Computed values

[r2SCAN+rVV10] ZnEt2 adsorbed on a free monolayer of MoSe2, intact molecule, surface coverage 0.66 nm^-2: closest nonbonded contact between adsorbate Zn and surface Se = 3.66 Å